Calculated properties

ωB97M-V//ωB97X-D3(BJ) run on gaseous Re(OH), name: hydroxorhenium finished: Re 6s contribution to the hole orbital after ionisation without geometry relaxation = 80 %, Re 5d contribution to the hole orbital after ionisation without geometry relaxation = 18 %, r_rms of the orbital vacated on vertical ionisation = 1.8 Å
ωB97M-V//ωB97X-D3(BJ) run on gaseous Re(OMe), name: methoxorhenium finished: Re 6s contribution to the hole orbital after ionisation without geometry relaxation = 80 %, Re 5d contribution to the hole orbital after ionisation without geometry relaxation = 17 %, r_rms of the orbital vacated on vertical ionisation = 1.8 Å
ωB97M-V//ωB97X-D3(BJ) run on gaseous ReBr, name: rhenium monobromide (remark: a ground state's spin is unsure) finished: Re 6s contribution to the hole orbital after ionisation without geometry relaxation = 39 %, Br 4p contribution to the hole orbital after ionisation without geometry relaxation = 30 %, Re 5d contribution to the hole orbital after ionisation without geometry relaxation = 17 %, fraction of the vertically ionized orbital outside the occupied free-atom shells = 12 %, r_rms of the orbital vacated on vertical ionisation = 2.1 Å